{"compound": "bare α-quartz SiO₂(0001) surface closed by Si–O–Si bridges", "system": "surface Si atom (bonded to 3 O, and to N of the adsorbate; 0.5 Å below the adsorbate-free surface's top heavy atom) beside the adsorbed product of the step Hf(NEtMe)4 → Hf(NEtMe)3* + NEtMe*, adsorbate coverage of 0.70 per nm²", "method": "PBEsol ΔSCF on r2SCAN+rVV10 geometries", "remark": "its lab check passed, but had no case like this; the product may have lower forms; less sure, as electrons probably drifted into a level that the hole pulls down", "core-level Si 2p3/2 binding energy (from the vacuum level of the adsorbate-free surface, calibrated to one measured line) [eV]": 109.01, "core-level Si 2p3/2 binding-energy shift (relative to the substrate's own line) [eV]": 0.28}
{"compound": "interstitial H near the interfaces of ZrO₂ over SiO₂ on Si(001)", "system": "1.3 Å into the amorphous SiO2 from interface 1, the upper (001) face of Si against SiO2, bonded to 1 O at charge +1, bonded to 1 Si at charge -1", "method": "r2SCAN meta-GGA", "remark": "one site in one model; its rebonding leaves an atom further out short of a bond; not converged with the cell's size; its depth differs with its charge; the same calculation in HSE06 missed its lab check", "effective correlation energy U (charge 0) [eV]": 0.23}
{"compound": "individual Zr atom on the (100) surface of Ta", "method": "transition-state theory on PBEsol with r2SCAN+rVV10's prefactor", "remark": "the same calculation in r2SCAN+rVV10 missed its lab check on barriers; functionals disagree on its spin", "rate per path of hopping in the easiest direction (25 °C) [s⁻¹]": 300000, "rate per path of hopping in the easiest direction (100 °C) [s⁻¹]": 7.5e+06, "rate per path of hopping in the easiest direction (250 °C) [s⁻¹]": 2.9e+08, "rate per path of hopping in the easiest direction (400 °C) [s⁻¹]": 2.2e+09}
{"compound": "rutile GeO₂", "system": "As-Si pair (As_Ge–Si_Ge), charge 0, spin 1/2, about C2v symmetry, nucleus: O with 3 Ge at 1.88 to 1.90 Å, 4.34 Å from the atom with the most spin, mean of 2 alike", "method": "r2SCAN on HSE06 geometries", "remark": "this charge is never the stable one", "quadrupole coupling eQVzz/h of ¹⁷O [MHz]": 7.86, "net spin on the atom (in its Voronoi cell) [electrons]": 0.009}
{"compound": "diamond cubic Si", "space_group": "Fd-3m", "system": "Sb on Si's site next to interstitial C, net spin 1 μB at charge 0 and 0 μB at charge -1", "method": "HISS", "remark": "this method missed its lab check", "transition level above valence band (0/-1) [eV]": 1.37, "transition level below conduction band (0/-1) [eV]": 0.05}
{"compound": "Cu", "space_group": "Fm-3m", "system": "Ta-S pair (Ta on Cu's site and S on Cu's site), 108-site supercell, 5.06 Å apart, on lattice sites 5.05 Å apart, sharing 1 host neighbour", "method": "r2SCAN meta-GGA", "shortest S-Cu distance [Å]": 2.48, "displacement of S off the lattice site [Å]": 0.04}
{"compound": "vitreous HfAl₂O₅", "system": "one H2 molecule, lowest-energy site in one cell, centered 2.27 Å from the nearest atom of the pristine glass, shortest contact H–O 2.03 Å", "method": "rev-vdW-DF2 on r2SCAN+rVV10 geometries", "remark": "not checked against measurements; a learned potential made the glass; for the intact gas, which may also react with the glass", "solution energy (from the free gas, negative if bound) [eV]": 0.29}
{"compound": "Ga-Zn-O in the amorphous phase (Ga:Zn at. ratio 5:1)", "system": "Ga atom (neighbours O at 1.80, 1.82 and 1.83 Å; H at 1.58 Å; nearest metal Ga at 3.06 Å; 1.58 Å from the defect) at an O vacancy with one H 4.0 Å away (charge +1; as H on metal; the missing O was bonded to 3 Ga; the metals nearest to the vacant site are Ga at 1.7 Å, Ga at 2.1 Å, Ga at 2.4 Å, Ga at 3.0 Å and Ga at 3.4 Å)", "method": "r2SCAN ΔSCF", "remark": "not checked against measurements; a learned potential made the glass; includes a lasting rearrangement of the glass; without the cell's charged background, about 0.2 eV higher per unit of positive charge", "core-level Ga 2p binding-energy shift (relative to its element's mean in the defect-free film) [eV]": 0.22}